Computed values

RPBE//r²SCAN+rVV10 predicts that the reaction Ni(PF3)* + 2 Cl* → Ni vacancy + NiCl2(PF3)(g) at a top Ni atom (originally bonded to 5 Cl) on (10-14) NiCl2 (1.44 nm² cell) (remark: not checked against measurements; another spin state is close in energy) has a desorption energy of the volatile etch product of 1.15 eV.
r²SCAN+rVV10 gives the reaction Y(OCH3)3* → Y vacancy + Y(OCH3)3(g) at a top Y atom (originally bonded to 8 F) on (010) YF3 (1.66 nm² cell) (remark: not checked against measurements; a state may be metastable) a desorption energy of the volatile etch product of 6.41 eV.
r²SCAN+rVV10 predicts that the reaction ScI* + 2 F* → Sc vacancy + ScF2I(g) at a top Sc atom (originally bonded to 5 F) on ScF3(100) at its fivefold site (1.62 nm² cell) (remark: not checked against measurements; the vacancy's form may be peculiar to r2SCAN+rVV10) has a desorption energy of the volatile etch product of 5.57 eV.
RPBE//r²SCAN+rVV10 gives the reaction AlH2* + F* → Al vacancy + AlH2F(g) at a top Al atom (originally bonded to 5 F) on amorphous-state AlF3 (1.39 nm² cell) (remark: not checked against measurements; a state may be metastable; one site of one small amorphous model) a desorption energy of the volatile etch product of 2.18 eV.
r²SCAN+rVV10 predicts that the reaction Al(Me2amd)3* → Al vacancy + Al(Me2amd)3(g) (Me2amd = N,N'-dimethylacetamidinate) at a top Al atom (originally bonded to 3 O and 3 F) on (0001) surface of fluorinated α-Al2O3, 15.3 F atoms/nm² (1.37 nm² cell) (remark: not checked against measurements; a state may be metastable) has a desorption energy of the volatile etch product of 0.94 eV.
rev-vdW-DF2//r²SCAN+rVV10 gives the reaction Zn(acnac)* + F* → Zn vacancy + ZnF(acnac)(g) (acnac = 4-iminopent-2-en-2-olate) at a top Zn atom (originally bonded to 4 F and 1 O) on fluorinated (10-10) facet of wurtzite-phase ZnO carrying 11.9 F per square nanometre (1.34 nm² cell) (remark: not checked against measurements; the surface is metastable, as it has a lower form) a desorption energy of the volatile etch product of 2.13 eV.
ωB97M-V//r²SCAN+rVV10 predicts that the reaction Hf(hfac)* + 3 F* → HfF3(hfac)(g) at the added Hf atom (originally bonded to 6 F) on HfF4(100) with a single HfF4 unit added (1.52 nm² cell) (remark: not checked against measurements) has a desorption energy of the volatile etch product of 2.71 eV.
ωB97M-V//r²SCAN+rVV10 predicts that the reaction ZnCl2* → ZnCl2(g) at the added Zn atom (originally bonded to 5 F) on ZnF2(110) with one added ZnF2 unit (1.65 nm² cell) (remark: not checked against measurements) has a desorption energy of the volatile etch product of 1.82 eV.
rev-vdW-DF2//r²SCAN+rVV10 predicts that the reaction Hf(Me2amd)* + 3 F* → Hf vacancy + HfF3(Me2amd)(g) (Me2amd = N,N'-dimethylacetamidinate) at a top Hf atom (originally bonded to already come out onto the surface, 6.3 Å from its site, and has 6 F) on fluorinated monoclinic HfO2(-111), with 18.3 F per nm² (in a rebuilt form of the surface, 1.31 nm² cell) (remark: not checked against measurements; the surface has many rebuilt forms, and lower ones may exist; the surface is metastable, as it has a lower form) has a desorption energy of the volatile etch product of 2.31 eV.
r²SCAN+rVV10 predicts that the reaction Ga(dmae)* + 2 F* → Ga vacancy + GaF2(dmae)(g) (dmae = 2-dimethylaminoethoxide) at a top Ga atom (originally bonded to 3 F and 2 O) on fluorinated β-Ga2O3 (010) surface with an F coverage of 11.6 nm⁻² (1.37 nm² cell) (remark: not checked against measurements; the surface is metastable, as it has a lower form) has a desorption energy of the volatile etch product of 5.53 eV.
HSE06-D3(BJ)//r²SCAN+rVV10 gives the reaction Zr(acac)2* + 2 F* → Zr vacancy + ZrF2(acac)2(g) at a top Zr atom (originally bonded to 6 F) on amorphous-state ZrF4 (1.39 nm² cell) (remark: not checked against measurements; a state may be metastable; crowded by its periodic images; one site of one small amorphous model) a desorption energy of the volatile etch product of 3.52 eV.
RPBE//r²SCAN+rVV10 gives the reaction InCl3(PEt3)* + 3 H* (on O) → In vacancy holding 3 H + InCl3(PEt3)(g) at a top In atom (originally bonded to 5 O) on bare bixbyite In2O3(111) (1.78 nm² cell) (remark: not checked against measurements; a state may be metastable; the last uptake includes an O atom's return to its site) a desorption energy of the volatile etch product of 0.51 eV.
r²SCAN+rVV10 predicts that the reaction Hf(hfac)4* → Hf vacancy + Hf(hfac)4(g) at a top Hf atom (originally bonded to 6 F) on HfF4(100) (1.52 nm² cell) (remark: not checked against measurements; a state may be metastable; crowded by its periodic images) has a desorption energy of the volatile etch product of 1.72 eV.
rev-vdW-DF2//r²SCAN+rVV10 gives the reaction Co(acac)2* + 2 H* (on O) → Co vacancy holding 2 H + Co(acac)2(g) at a top Co atom (originally bonded to 5 O) on clean CoO(100) (1.42 nm² cell) (remark: not checked against measurements; a structure isn't fully relaxed; another spin state is close in energy; its electronic state is in doubt) a desorption energy of the volatile etch product of 1.85 eV.
HSE06-D3(BJ)//r²SCAN+rVV10 predicts that the reaction Mn(acac)2* → Mn vacancy + Mn(acac)2(g) at a top Mn atom (originally bonded to 5 Cl) on (10-14) MnCl2 (1.58 nm² cell) (remark: not checked against measurements) has a desorption energy of the volatile etch product of 2.48 eV.
HSE06-D3(BJ)//r²SCAN+rVV10 gives the reaction Zr(OCH3)2* + 2 F* → Zr vacancy + ZrF2(OCH3)2(g) at a top Zr atom (originally bonded to already come out onto the surface, 6.4 Å from its site, and has 6 F) on fluorinated (-111) facet of m-ZrO2 carrying 18.0 F per square nanometre (in a rebuilt form of the surface, 1.33 nm² cell) (remark: not checked against measurements; includes a rearrangement of the surface; the surface has many rebuilt forms, and lower ones may exist; the surface is metastable, as it has a lower form) a desorption energy of the volatile etch product of 2.95 eV.
RPBE//r²SCAN+rVV10 gives the reaction In(TMEDA)* + 3 F* → In vacancy + InF3(TMEDA)(g) (TMEDA = tetramethylethylenediamine) at a top In atom (originally bonded to 6 F) on (01-12) InF3 (1.17 nm² cell) (remark: not checked against measurements) a desorption energy of the volatile etch product of 2.22 eV.
ωB97M-V//r²SCAN+rVV10 gives the reaction La(SCH3)* + 2 F* → La vacancy + LaF2(SCH3)(g) at a top La atom (originally bonded to 9 F) on (0001) LaF3 (1.33 nm² cell) (remark: not checked against measurements) a desorption energy of the volatile etch product of 6.84 eV.
r²SCAN+rVV10 predicts that the reaction Mg(CH3)2* → Mg vacancy + Mg(CH3)2(g) at a top Mg atom (originally bonded to 5 Cl) on (10-14) MgCl2 (1.56 nm² cell) (remark: not checked against measurements) has a desorption energy of the volatile etch product of 2.34 eV.